DFT results

compound; space group; system; functional; remark; result
hexagonal diamond Sn; -; -; PBEsol; doubtful; density of states within about 0.2 eV of the Fermi level 0.053 states/eV per atom
ordered PtSe₀.₅Te₁.₅; Cm, #8; (010) face, film thickness 6.0 Å; r2SCAN; -; density of states within about 0.2 eV of the Fermi level 0.425 states/eV per atom
B2 CoFe; Pm-3m; -; PBEsol; doubtful; density of states within about 0.2 eV of the Fermi level 0.677 states/eV per atom
TiP-type HfAs; P63/mmc; (11-20) surface, 5.6 Å film; PBEsol; -; density of states within about 0.2 eV of the Fermi level 0.443 states/eV per atom
ordered Ta₀.₅Nb₀.₅N; P-6m2, #187; (11-20) face, film thickness 7.3 Å; LDA; -; density of states within about 0.2 eV of the Fermi level 0.509 states/eV per atom
Ti₂CN; Pmmn, #59; (100) face, film thickness 9.0 Å; r2SCAN; -; density of states within about 0.2 eV of the Fermi level 0.404 states/eV per atom
ordered PtCd₀.₅Zn₀.₅; -; (110) slab, ca. 8 Å thick; r2SCAN; -; density of states within about 0.2 eV of the Fermi level 0.317 states/eV per atom
CoCu2; I4/mmm; -; r2SCAN; -; "density of states within about 0.2 eV of the Fermi level 0.659 states/eV per atom; mean Fermi velocity 4.116 10⁵ m/s; spin polarisation near the Fermi level -59.03 %; largest spin moment on one atom 1.889 μB"
anti-CdI2-type Ta₂C; -; -; PBE; -; "density of states within about 0.2 eV of the Fermi level 0.230 states/eV per atom; mean Fermi velocity 4.624 10⁵ m/s"
TaVN₂; Imm2, #44; (100) face, film thickness 4.3 Å; PBE; -; density of states within about 0.2 eV of the Fermi level 1.121 states/eV per atom
PdNiSi₂; P2₁/m, #11; (001) face, film thickness 11.7 Å; PBE; -; density of states within about 0.2 eV of the Fermi level 0.434 states/eV per atom
Ru2Cu3Al5; C2/m; -; r2SCAN; -; density of states within about 0.2 eV of the Fermi level 0.365 states/eV per atom
Ni3Al4; C2/m; -; r2SCAN; -; density of states within about 0.2 eV of the Fermi level 0.243 states/eV per atom
Ba₃Al₂Si₂; Immm, #71; -; vdW-DF-cx; -; density of states within about 0.2 eV of the Fermi level 0.469 states/eV per atom
L11 NiCu; -; (11-20) face, film thickness 8.6 Å; RPBE; -; "density of states within about 0.2 eV of the Fermi level 1.077 states/eV per atom; largest spin moment on one atom 0.547 μB"
rutile-type PdF2; P42/mnm; (001) surface, 3.5 Å film; PBE; doubtful; density of states within about 0.2 eV of the Fermi level 0.461 states/eV per atom